Crystal	Symmetry	Case	Functional	Remark	Result
rhombohedral bismuth selenide	R-3m	Ni substitutional on Bi	r²SCAN+rVV10 with HSE06 band edges	a further charge may be stable; this method missed its lab check	most positive stable charge state 0.00 e; q_min (lowest stable charge state) -1 e
ordered In0.125Al0.875N	Cm	Mg substitutional on Al, an ordered alloy, on the 2a site with 4 N neighbours at a mean 1.91 Å	DD-RSH-CAM	a further charge may be stable; this method missed its lab check	most positive stable charge state 1 e
ordered GeSe0.25S0.75	P-1	Ru interstitial defect, an ordered alloy	r²SCAN+rVV10 with HSE06 band edges	a lower state may be missing	most positive stable charge state 2 e; q_min (lowest stable charge state) -2 e
rocksalt lead selenide	Fm-3m	Ru substitutional on Pb	HSE06	this method missed its lab check	most positive stable charge state 1 e; q_min (lowest stable charge state) 0.00 e
Aurivillius-phase strontium bismuth tantalate	Cmc21	Ag interstitial defect	HSE06	a further charge may be stable; a lower state may be missing; this method missed its lab check	most positive stable charge state 3 e; q_min (lowest stable charge state) 0.00 e
InAl3As4	P-43m	C on Al's site, an ordered alloy	r²SCAN with HSE06 band edges	this method missed its lab check	most positive stable charge state 1 e
ordered AlSb0.75As0.25	P-43m	O substitutional on As, an ordered alloy	DD-RSH-CAM	a further charge may be stable; this method missed its lab check	most positive stable charge state 1 e; q_min (lowest stable charge state) -1 e
ordered In0.25Al0.75P	P-43m	Bi substitutional on P, an ordered alloy	HSE06	-	most positive stable charge state 1 e; q_min (lowest stable charge state) 0.00 e
gamma-indium monoselenide	-	Fe interstitial defect	DD-RSH-CAM	a lower state may be missing; this method missed its lab check	most positive stable charge state 2 e; q_min (lowest stable charge state) 0.00 e
Ta_ad on free-standing ML 2H-WS2	-	-	dielectric-dependent range-separated hybrid r²SCAN	a charge is only barely stable	maximum stable charge state 2 e; q_min (stable charge states) -1 e
cristobalite-like germanium diselenide	I-42d	W interstitial defect	r²SCAN+rVV10 with HSE06 band edges	a lower state may be missing; a further charge may be stable	most positive stable charge state 3 e
substitutional Sn on the Mo site with an adjacent H adatom in freestanding single-layer 2H-MoS2	-	-	HSE06	-	maximum stable charge state 1 e; q_min (stable charge states) -1 e
ordered Ga0.5Al0.5Sb	P-4m2	Ge substitutional on Ga, an ordered alloy	HSE06	this method missed its lab check	most positive stable charge state 1 e; q_min (lowest stable charge state) 0.00 e
cubic boron arsenide	F-43m	vanadium substitutional on B	DD-RSH-CAM	this method missed its lab check	most positive stable charge state 1 e; q_min (lowest stable charge state) -1 e
Si2CN4 (silicon carbodiimide nitride)	Aea2	Ti interstitial defect	r²SCAN with HSE06 band edges	a lower state may be missing	most positive stable charge state 3 e
ordered Ga0.75Al0.25P	P-43m	Cu substitutional on Al, an ordered alloy	r²SCAN with HSE06 band edges	a charge may not be stable; this method missed its lab check	most positive stable charge state 1 e